Simulation summary

C5H3AgO3 (space group P21/c) was studied in r2SCAN+rVV10, where its occupation n_4d per Ag atom equals 9.9, its occupied Ag 4d band center relative to the valence band maximum equals -2.03 eV, its occupation n_1s per H atom equals 0.7, its occupied H 1s band center relative to the valence band maximum equals -7.26 eV, its occupation n_2p per C atom equals 2.6 and its occupied C 2p band center relative to the valence band maximum equals -5.71 eV.
Within DFT-r2SCAN, Ca3In3Ga (space group C2/m) is found to have an occupation n_5s per In atom of 1.3, an EF-referenced center of mass of the occupied In 5s partial DOS of -5.37 eV, an occupation n_5p per In atom of 2.7, an EF-referenced center of mass of the occupied In 5p partial DOS of -1.85 eV, an occupation n_4s per Ga atom of 1.2 and an EF-referenced center of mass of the occupied Ga 4s partial DOS of -6.42 eV.
Within DFT-r2SCAN, K2SrV4O12 (space group P4/nbm) is found to have an occupation n_3p per K atom of 6.0, an occupied K 3p band center relative to the valence band maximum of -10.82 eV, an occupation n_3d per V atom of 2.9, an occupied V 3d band center relative to the valence band maximum of -2.89 eV, an occupation n_2p per O atom of 4.8 and an occupied O 2p band center relative to the valence band maximum of -1.85 eV.
EuGa (space group C2/m) was studied in DFT-r2SCAN, where its occupation n_4p per Ga atom equals 2.1 and its EF-referenced center of mass of the occupied Ga 4p partial DOS equals -1.77 eV.
Pd6Ag5Au (space group Cmmm) was studied in DFT-r2SCAN, where its occupation n_4d per Pd atom equals 9.5, its EF-referenced center of mass of the occupied Pd 4d partial DOS equals -1.99 eV, its occupation n_4d per Ag atom equals 9.8, its EF-referenced center of mass of the occupied Ag 4d partial DOS equals -4.29 eV, its occupation n_5d per Au atom equals 9.7 and its EF-referenced center of mass of the occupied Au 5d partial DOS equals -4.04 eV.
Within DFT-r2SCAN, BaBiO2Cl (space group Cmcm) is found to have an occupation n_2p per O atom of 5.1, an occupied O 2p band center relative to the valence band maximum of -1.90 eV, an occupation n_3p per Cl atom of 5.8 and an occupied Cl 3p band center relative to the valence band maximum of -2.19 eV.
Sr3CaGe2 (space group Ibam) was studied in DFT-r2SCAN, where its occupation n_4s per Ge atom equals 1.7, its occupied Ge 4s band center relative to the valence band maximum equals -7.22 eV, its occupation n_4p per Ge atom equals 4.4 and its occupied Ge 4p band center relative to the valence band maximum equals -0.91 eV.
Within DFT-r2SCAN, Y6Ni2Ir (space group Immm) is found to have an occupation n_4d per Y atom of 2.1, an EF-referenced center of mass of the occupied Y 4d partial DOS of -1.62 eV, an occupation n_3d per Ni atom of 8.9, an EF-referenced center of mass of the occupied Ni 3d partial DOS of -1.96 eV, an occupation n_5d per Ir atom of 8.1 and an EF-referenced center of mass of the occupied Ir 5d partial DOS of -2.46 eV.
LaPt2Au10 (space group Fmmm) was studied in DFT-r2SCAN, where its occupation n_5d per Au atom equals 9.7 and its EF-referenced center of mass of the occupied Au 5d partial DOS equals -4.32 eV.
Ti8C3ON4 (space group R-3m) was studied in DFT-r2SCAN, where its occupation n_2p per N atom equals 4.2 and its EF-referenced center of mass of the occupied N 2p partial DOS equals -5.31 eV.
Within DFT-r2SCAN, Ru3Al2Ge (space group Cmmm) is found to have an occupation n_4d per Ru atom of 7.6, an EF-referenced center of mass of the occupied Ru 4d partial DOS of -2.29 eV, an occupation n_3p per Al atom of 2.0, an EF-referenced center of mass of the occupied Al 3p partial DOS of -3.95 eV, an occupation n_4s per Ge atom of 1.2 and an EF-referenced center of mass of the occupied Ge 4s partial DOS of -9.94 eV.
Within r2SCAN+rVV10, C7H5ClO2Ru (space group P2_1/c) is found to have an occupation n_2p per O atom of 4.4, an occupied O 2p band center relative to the valence band maximum of -6.26 eV, an occupation n_3p per Cl atom of 5.5 and an occupied Cl 3p band center relative to the valence band maximum of -1.74 eV.
Within DFT-r2SCAN, CsK(NO3)2 (space group C2/c) is found to have an occupation n_2p per O atom of 4.5 and an occupied O 2p band center relative to the valence band maximum of -2.99 eV.
AuGaS2 (space group Fdd2) was studied in DFT-r2SCAN, where its occupation n_5d per Au atom equals 9.6, its occupied Au 5d band center relative to the valence band maximum equals -2.60 eV, its occupation n_4s per Ga atom equals 1.0, its occupied Ga 4s band center relative to the valence band maximum equals -7.73 eV, its occupation n_4p per Ga atom equals 1.7 and its occupation n_3p per S atom equals 4.6.
Within DFT-r2SCAN, Zr3C2 (space group C2/m) is found to have an occupation n_4d per Zr atom of 2.8, an occupation n_2p per C atom of 3.3 and an EF-referenced center of mass of the occupied C 2p partial DOS of -2.93 eV.
Within DFT-r2SCAN, Na2PtSe3 (space group C2/m) is found to have an occupation n_5d per Pt atom of 8.4, an occupied Pt 5d band center relative to the valence band maximum of -3.53 eV, an occupation n_4p per Se atom of 4.7 and an occupied Se 4p band center relative to the valence band maximum of -2.34 eV.